DFT results

hydroxylated α-cristobalite SiO2(101) (single silanols, 4.9 OH/nm²), band of the O-H stretch of weakly hydrogen-bonded OH bonded to Si (the lower in wavenumber of 2 such; one mode per cell) at the reacting site before the step O-SiMe3* + AlMe2(OiPr) → O-AlMe(OiPr)* + SiMe4 (earlier: SiMe3(NMe2) binds at O-H and loses NMe2 as HNMe2), 1.6 nm² per periodic cell; r²SCAN+rVV10 (remark: such values missed their lab check in r2SCAN+rVV10; rough for a hydrogen-bonded group); anharmonic wavenumber ν̃_anh (Morse approximation): 3497 cm⁻¹
β-Si3N4(0001) (NH2: 6.0 nm⁻², NH: 6.0 nm⁻²), band of the N-H stretch of hydrogen-bonded NH2 bonded to Hf and Si (one mode per cell) at the reacting site after the step N-H* + HfI4 → N-HfI3* + HI, 1.5 nm² per periodic cell; r²SCAN+rVV10 (remark: such values missed their lab check in r2SCAN+rVV10; the product may have lower forms; rough for a hydrogen-bonded group); anharmonic wavenumber ν̃_anh (Morse approximation): 3018 cm⁻¹
a-InGaZnO4 (6.9 OH/nm²), band of the O-H stretch of hydrogen-bonded OH bonded to Ga and In (one mode per cell) at the reacting site after the step O-H* + O-MoO2Cl* → (O)2MoO2* + HCl (earlier: MoO2Cl2 binds at O-H and loses Cl as HCl), 1.2 nm² per periodic cell; r²SCAN+rVV10 (remark: such values missed their lab check in r2SCAN+rVV10; one small patch, and a learned potential made the glass; the product may have lower forms; rough for a hydrogen-bonded group); anharmonic wavenumber ν̃_anh (Morse approximation): 3246 cm⁻¹
hydroxylated monoclinic HfO2(-111) with terminal and bridging OH densities of 2.3 and 2.3 nm⁻² respectively, band of the O-H stretch of hydrogen-bonded OH bonded to two Hf (one mode per cell) at the reacting site after the step O-H* + ZrCl4 → O-ZrCl3* + HCl, 1.3 nm² per periodic cell; r²SCAN+rVV10 (remark: such values missed their lab check in r2SCAN+rVV10; the product may have lower forms; rough for a hydrogen-bonded group); anharmonic wavenumber ν̃_anh (Morse approximation): 2765 cm⁻¹
hydroxylated α-Al2O3(0001) surface with 15.3 bridging OH groups per nm², band of the O-H stretch of hydrogen-bonded OH bonded to two Al (the higher in wavenumber of 2 such; one mode per cell) at the reacting site before the step O-H* + O-Hf(OH)3* → (O)2Hf(OH)2* + H2O (earlier: HfCl4 binds at O-H and loses Cl as HCl, then H2O replaces the grafted group's Cl with OH, releasing HCl (three times)), 1.4 nm² per periodic cell; r²SCAN+rVV10 (remark: such values missed their lab check in r2SCAN+rVV10; rough for a hydrogen-bonded group); anharmonic wavenumber ν̃_anh (Morse approximation): 3470 cm⁻¹
hydroxyl-covered monoclinic ZrO2(001) with 7.5 bridged OH groups per nm², band of the O-H stretch of hydrogen-bonded OH bonded to two Zr (the lower in wavenumber of 2 such; one mode per cell) at the reacting site after the step O-H* + SiMe3(NMe2) → O-SiMe3* + HNMe2, 1.1 nm² per periodic cell; r²SCAN+rVV10 (remark: such values missed their lab check in r2SCAN+rVV10; the product may have lower forms; rough for a hydrogen-bonded group); anharmonic wavenumber ν̃_anh (Morse approximation): 3125 cm⁻¹
hydroxylated hexagonal La2O3(0001), with 10.0 OH per nm², band of the O-H stretch of weakly hydrogen-bonded OH bonded to three La (the higher in wavenumber of 2 such; 2 modes per cell) at the reacting site after the step O-H* + HfCl4 → O-HfCl3* + HCl, 1.2 nm² cell; r²SCAN+rVV10 (remark: such values missed their lab check in r2SCAN+rVV10; one of several forms of this termination; the product may have lower forms; rough for a hydrogen-bonded group); anharmonic wavenumber ν̃_anh (Morse approximation): 3574 cm⁻¹
AlN(10-10), with one OH on each top Al and one H on each top N, band of the O-H stretch of weakly hydrogen-bonded OH bonded to Al (3 modes per cell) at the reacting site before the step O-H* + SiMe3(NMe2) → O-SiMe3* + HNMe2, 0.9 nm² cell; r²SCAN+rVV10 (remark: rough for a hydrogen-bonded group); anharmonic wavenumber ν̃_anh (Morse approximation): 3559 cm⁻¹